Simulation summary

| compound | system | functional | remark | result |
|---|---|---|---|---|
| SiH3CH3* on Co/Si-terminated CoSi(100) bearing 1.3 pre-adsorbed N,N′-diisopropylacetamidinate (iPr-amd) ligands per nm² | 1.56 nm² cell, iPr-amd: N,N'-diisopropylacetamidinate | rev-vdW-DF2 | it may split as it lands | longest Si-H bond length within the adsorbate 1.78 Å |
| Si2H6 adsorbed on Si-terminated CoSi2(111) precovered with 2.7 Me-amd per nm² | 1.49 nm² cell, Me-amd: N,N'-dimethylacetamidinate | rev-vdW-DF2 | the layer has a lower arrangement that the search missed | longest Si-H bond length within the adsorbate 1.50 Å; Si-Si bond length within the adsorbate 2.35 Å |